## tetragonal HfO₆SnSr₂ [P4/mmm, #123]
MACE-MPA-0 (machine-learned potential) results
volume: 14 Å³ per atom

## trigonal ordered Sn₀.₂₅Si₀.₇₅ [P3m1, #156]
DFT (LDA) results
density of states within about 0.2 eV of the Fermi level: 0.091 states/eV per atom

## ZrTiSn2Se8 [P2/m]
PBE+D3(BJ) results
density: 5.771 g/cm³
mean distance to the nearest neighbour: 2.645 Å
lattice constant a: 6.643 Å
lattice constant b: 3.702 Å
lattice constant c: 11.80 Å
β of the conventional cell: 91.22 °

## monoclinic Cu₇In₃ [C2, #5], +2% axial strain along [010] at fixed cross-section
DFT (PBE) results
remark: doubtful
uniaxial stress, positive in tension: 2.619 GPa